compound	symmetry	case	theory	result
ZnTiO3	Cmc21	-	r²SCAN	mean energy ⟨ħω⟩ of the polar phonon modes 66 meV; average phonon energy 44 meV
Ba5B4O10F2	C2/c	electrons	HSE06 with spin–orbit coupling	maximum S²σ/τ at room temperature for abs(S) ≥ 100 μV/K 3.8 ×10¹⁰ W/(m K² s)
L12 TaRh3	Pm-3m	-	PBEsol with spin–orbit coupling	electron-phonon resistivity at 300 K 8.5 μΩ-cm
orthorhombic LiB6C	Amm2	at 600 kelvin	r²SCAN	median phonon MFP for thermal transport 66 nm; v_median of heat-carrying phonons 8.5 km s⁻¹; median lifetime of the phonons responsible for heat conduction 7.3 ps